Computed values

Formula & Symmetry & Method & Remark & Result & experiment \\
\hline
Cu2Ga2SeS3 & C2 & DFT (r2SCAN) & - & calculated minimum vertical gap between the valence and conduction bands 1.07 eV & CuGaS1.5Se0.5 (alloy, I-42d): optical gap 2.14 eV (absorption) \\
rhombohedral Sc$_4$Sr$_3$O$_9$ & R3, rhombohedral & DFT (r2SCAN) & - & formation energy -3.5 eV atom⁻¹ & - \\
YTe2 & P4/nmm & r2SCAN, from the Fermi surface & - & average plasma frequency 4.92 eV & - \\
orthorhombic Pd$_5$Si$_3$ & Amm2, orthorhombic & DFT (r2SCAN) & - & crystallographic density D$_x$ 8.32 g cm⁻³; energy relative to competing phases 64 meV per atom; E$_{coh}$ 4.89 eV atom⁻¹; Fermi-level density of states 0.18 per eV per atom & - \\
triclinic SrGe$_2$O$_5$ & P-1, triclinic & hybrid DFT (HSE06) & with a line 77% as strong at 282 cm⁻¹ & wavenumber of the strongest Raman band above 50 cm⁻¹ at the HSE06 level 530 1/cm & - \\
triclinic KP$_3$ & P1, triclinic & LAK & - & magnetic moment per atom 0.0 μB per atom & - \\
orthorhombic In$_2$YN$_3$ & Cmc2$_1$, orthorhombic & HSE06 with spin-orbit coupling where it matters, averaged at 300 K, over all directions & - & average effective mass of holes with the HSE06 hybrid functional 4.19 m0 & - \\
rhombohedral tin(IV) sulfide & R-3m, rhombohedral & HSE06+D3 & - & calculated minimum vertical gap between the valence and conduction bands 2.06 eV; crystallographic density D$_x$ 4.60 g cm⁻³; energy relative to competing phases -77 meV per atom & SnS2 (CdI2 type (C6), P-3m1): smallest direct gap 2.88 eV (direct transition, optical absorption); SnS2 (hexagonal, P-3m1): density 4.51 g/cm³ \\